According to PBEsol, HgGaSe₂ (mercury gallium selenide) (space group I4/mcm) (at 6 gigapascals) has a cell volume per atom of 20.5 Å³ per atom.
According to rVV10, Zr₂NbSnS₈ (zirconium niobium tin sulfide) (space group P2/m) has a cell volume per atom of 22.6 Å³ per atom.